DFT results

* amorphous SiO2 surface with an F coverage of 4.1 nm⁻², ligand transfer F* + AlH(CH3)2 → H* + AlF(CH3)2, which hands H to a top Si atom (originally bonded to 3 O and 1 F), 1.45 nm² supercell: rev-vdW-DF2//r²SCAN+rVV10 (remark: not checked against measurements; one patch of a glass that a learned potential made; the surface is metastable, as it has a lower form) adsorption energy E_ads prior to reaction, with negative values for exothermic adsorption -0.57 eV, energy of reaction between the separated reactants and the separated products -0.57 eV, energy of the adsorbed product state with respect to the separated reactants -0.73 eV, energy to desorb the gaseous product 0.16 eV
* F-terminated Si(100)-(2×1), one F per dimer atom, etch step (*Si)2(*SiF)SiF + HF(g) → (*Si)2SiF2 + *SiHF (HF breaking the Si-Si dimer bond), 1.18 nm² supercell: RPBE//r²SCAN+rVV10 (remark: not checked against measurements) adsorption energy E_ads prior to reaction, with negative values for exothermic adsorption 0.00 eV
* β-Si3N4(0001) with 6.0 F and 6.0 NH per nm², ligand transfer F* + HBr → Br* + HF, which hands Br to a top Si atom (originally bonded to 3 N and 1 F), 1.50 nm² cell: r²SCAN+rVV10 (remark: not checked against measurements) adsorption energy E_ads prior to reaction, with negative values for exothermic adsorption -0.25 eV, energy of reaction between the separated reactants and the separated products 0.73 eV, energy of the adsorbed product state with respect to the separated reactants 0.45 eV, energy to desorb the gaseous product 0.29 eV
* otherwise unpassivated GaN(10-10) surface, reaction GeH4(g) + NH2* → NH(GeH3)* + H2(g) (exchange with a surface group; the two bonds swap partners) at a surface Ga atom, H adsorbed on a neighbouring N atom, 1.32 nm² slab cell: rev-vdW-DF2//r²SCAN+rVV10 (remark: not checked against measurements) E_ads of the unreacted molecule (negative = bound) -0.43 eV, E(separated products) − E(separated reactants) -0.20 eV, pre-desorption reaction energy, from separated reactants to adsorbed products -0.31 eV, desorption energy of the volatile product 0.11 eV
* Ge(100)-(2×1):H, one H per surface dimer atom, reaction Ge-H* + InMe3 → Ge-Me* + InHMe2 (ligand's swap with surface hydrogen), 1.28 nm² supercell: rev-vdW-DF2//r²SCAN+rVV10 (remark: not checked against measurements) E_ads of the unreacted molecule (negative = bound) -0.47 eV, E(separated products) − E(separated reactants) -0.10 eV, pre-desorption reaction energy, from separated reactants to adsorbed products -0.45 eV, desorption energy of the volatile product 0.35 eV